Compound & System & Functional & Remark & Result \\
\hline
initially clean Si(100)-p(2×2) with buckled dimers after adsorption of 6.8 I atoms per nm² & reaction HI(g) → I(surface) + 1/2 H2(g), periodic surface cell, 1.18 nm² in area & RPBE//r2SCAN+rVV10 & r2SCAN+rVV10 missed its lab check on metals & average reaction energy from zero to this coverage -1.26 eV \\
clean Au(111) surface after uptake of 10.3 Cl atoms/nm² & reaction Cl(g) → Cl(surface), periodic surface cell, 0.87 nm² in area & r2SCAN+rVV10 & this method missed its lab check; a rebuilt layer, which a real surface needn't reach & average reaction energy from zero to this coverage -2.31 eV \\
TaN(100) slab (cubic polymorph), initially bare, with H surface coverage of 1.3 atoms per square nanometre & reaction H(g) → H(surface), periodic surface cell, 0.77 nm² in area & r2SCAN+rVV10 & not checked against measurements; the starting surface has a lower form & average reaction energy from zero to this coverage -2.81 eV \\
hydroxylated monoclinic ZrO2(001), with 7.5 bridging OH per nm², after replacing 1.9 OH per nm² by Cl & reaction OH(surface) + HCl(g) → Cl(surface) + H2O(g), periodic surface cell, 1.07 nm² in area & HSE06//r2SCAN+rVV10 & not checked against measurements & average reaction energy from zero to this coverage 0.00 eV; average ΔE of reaction over the coverage range from 0.9 per nm² to the present coverage 0.01 eV \\
fluorinated (111) facet of bixbyite-structured Y2O3 carrying 3.1 bridging fluorine atoms per square nanometer, after taking up 0.5 HF per square nanometer & reaction HF(g) → HF(surface, split or whole), periodic surface cell, 1.94 nm² in area & HSE06//r2SCAN+rVV10 & not checked against measurements & average reaction energy from zero to this coverage -2.07 eV \\
hydroxylated α-Al2O3(1-102), with 4.1 terminal OH and 4.1 bridging OH per nm², after replacing 5.8 OH per nm² by Cl & reaction OH(surface) + HCl(g) → Cl(surface) + H2O(g), 1.22 nm² cell & RPBE//r2SCAN+rVV10 & not checked against measurements; a rebuilt layer, which a real surface needn't reach; the starting surface has a lower form & average ΔE of reaction over the coverage range from 2.5 per nm² to the present coverage 0.26 eV \\
initially bare Pd(111), after adsorbing 15.3 O per nm² & reaction O(g) → O(surface), 0.79 nm² cell & r2SCAN+rVV10 & this method missed its lab check; a rebuilt layer, which a real surface needn't reach; its electronic state is in doubt; r2SCAN+rVV10's magnetism here may be an artefact & average reaction energy from zero to this coverage -3.76 eV \\
initially bare rutile SnO2(110), after replacing 1.6 O per nm² by 2 Br each & reaction O(surface) + Br2(g) → 2 Br(surface) + 1/2 O2(g), 1.29 nm² cell & RPBE//r2SCAN+rVV10 & not checked against measurements; sensitive to the slab's thickness & average reaction energy from zero to this coverage -0.13 eV \\
m-WO3(001), clean before modification, with 3.7 O nm⁻² converted to 2 Cl each & reaction O(surface) + 2 HCl(g) → 2 Cl(surface) + H2O(g), periodic surface cell, 1.08 nm² in area & RPBE//r2SCAN+rVV10 & not checked against measurements & average reaction energy from zero to this coverage 0.32 eV; average ΔE of reaction over the coverage range from 2.8 per nm² to the present coverage 0.10 eV \\
GaN(0001), with NH2 on three in four of the top Ga atoms and NH3 on the rest, after adsorbing 3.8 HCl per nm² & reaction HCl(g) → HCl(surface, split or whole), 1.05 nm² cell & HSE06//r2SCAN+rVV10 & not checked against measurements; a rebuilt layer, which a real surface needn't reach; the polar slab has an unscreened field & average reaction energy from zero to this coverage -1.34 eV; average ΔE of reaction over the coverage range from 1.9 per nm² to the present coverage -1.23 eV \\
clean W(100) surface after uptake of 7.5 F atoms/nm² & reaction 1/2 F2(g) → F(surface), periodic surface cell, 0.80 nm² in area & r2SCAN+rVV10 & this method missed its lab check; r2SCAN+rVV10's magnetism here may be an artefact & average reaction energy from zero to this coverage -4.80 eV; average ΔE of reaction over the coverage range from 5.0 per nm² to the present coverage -4.82 eV \\
reconstructed C54 TiSi2(001) slab with 5.1 Br per nm² adsorbed & reaction Br(g) → Br(surface), periodic surface cell, 1.57 nm² in area & rev-vdW-DF2//r2SCAN+rVV10 & not checked against measurements; a rebuilt layer, which a real surface needn't reach & average reaction energy from zero to this coverage -3.63 eV \\
O-covered ZrN(100) at a coverage of 19.1 O atoms/nm², starting from the clean surface & reaction 1/2 O2(g) → O(surface), periodic surface cell, 0.84 nm² in area & RPBE//r2SCAN+rVV10 & not checked against measurements; a rebuilt layer, which a real surface needn't reach; the slab may be too thin & average reaction energy from zero to this coverage -3.04 eV; average ΔE of reaction over the coverage range from 14.3 per nm² to the present coverage -2.45 eV \\
SrTiO3(001) (tetragonal, TiO2-terminated), bare before adsorption of 9.9 HCl per nm² & reaction HCl(g) → HCl(surface, split or whole), periodic surface cell, 1.21 nm² in area & HSE06//r2SCAN+rVV10 & not checked against measurements; a rebuilt layer, which a real surface needn't reach & average reaction energy from zero to this coverage -1.09 eV; average ΔE of reaction over the coverage range from 7.4 per nm² to the present coverage -0.36 eV \\
initially bare Ag(100), after adsorbing 12.0 O per nm² & reaction O(g) → O(surface), 1.33 nm² cell & RPBE//r2SCAN+rVV10 & r2SCAN+rVV10 missed its lab check; a rebuilt layer, which a real surface needn't reach & average reaction energy from zero to this coverage -2.94 eV \\
hydroxylated h-La2O3(0001) (rearranged, surface OH) after OH → Br substitution at 2.5 nm⁻² & reaction OH(surface) + 1/2 Br2(g) → Br(surface) + 1/2 O2(g) + 1/2 H2(g), periodic surface cell, 1.20 nm² in area & rev-vdW-DF2//r2SCAN+rVV10 & not checked against measurements; a rebuilt layer, which a real surface needn't reach & average reaction energy from zero to this coverage 0.77 eV \\
surface obtained from clean α-MoO3(010) by exchanging 3.1 O/nm² for 2 Cl apiece & reaction O(surface) + 2 HCl(g) → 2 Cl(surface) + H2O(g), periodic surface cell, 1.29 nm² in area & rev-vdW-DF2//r2SCAN+rVV10 & not checked against measurements; a rebuilt layer, which a real surface needn't reach; the slab may be too thin & average reaction energy from zero to this coverage -0.03 eV; average ΔE of reaction over the coverage range from 1.5 per nm² to the present coverage -0.39 eV \\
asymmetric-dimer Si0.5Ge0.5(100)-p(2×2) dosed from the pristine state to 3.3 adsorbed O per nm² & reaction O(g) → O(surface), periodic surface cell, 1.23 nm² in area & RPBE//r2SCAN+rVV10 & r2SCAN+rVV10 missed its lab check on metals; a rebuilt layer, which a real surface needn't reach; one random arrangement of the alloy & average reaction energy from zero to this coverage -6.18 eV \\
initially bare monoclinic HfO2(-111), after adsorbing 6.9 HBr per nm² & reaction HBr(g) → HBr(surface, split or whole), 1.31 nm² cell & HSE06//r2SCAN+rVV10 & not checked against measurements; a rebuilt layer, which a real surface needn't reach & average ΔE of reaction over the coverage range from 5.3 per nm² to the present coverage -0.21 eV \\
3/4-ML F-covered AlN(0001) (ML = one F per top Al) after uptake of 2.0 HF per nm² & reaction HF(g) → HF(surface, split or whole), periodic surface cell, 1.00 nm² in area & RPA@PBEsol//r2SCAN+rVV10 & not checked against measurements; a rebuilt layer, which a real surface needn't reach; the polar slab has an unscreened field & average reaction energy from zero to this coverage -1.94 eV \\
H-terminated Ge(111) (one H per top Ge) with 0.8 O per nm² adsorbed & reaction O(g) → O(surface), periodic surface cell, 1.25 nm² in area & r2SCAN+rVV10 & this method missed its lab check on metals & average reaction energy from zero to this coverage -5.36 eV \\
clean Rh(100) surface after uptake of 3.5 N atoms/nm² & reaction 1/2 N2(g) → N(surface), periodic surface cell, 1.15 nm² in area & rev-vdW-DF2//r2SCAN+rVV10 & r2SCAN+rVV10 missed its lab check & average reaction energy from zero to this coverage -0.59 eV; average ΔE of reaction over the coverage range from 0.9 per nm² to the present coverage -0.59 eV \\
initially bare Nb(110), after adsorbing 9.8 O per nm² & reaction O(g) → O(surface), 0.92 nm² cell & r2SCAN+rVV10 & this method missed its lab check & average reaction energy from zero to this coverage -7.82 eV \\
diamond(100)-(2×1), with one H on each dimer atom, after replacing 15.8 H per nm² by F & reaction H(surface) + HF(g) → F(surface) + H2(g), periodic surface cell, 1.01 nm² in area & r2SCAN+rVV10 & this method missed its lab check on metals & average reaction energy from zero to this coverage 1.00 eV; average ΔE of reaction over the coverage range from 11.9 per nm² to the present coverage 1.35 eV \\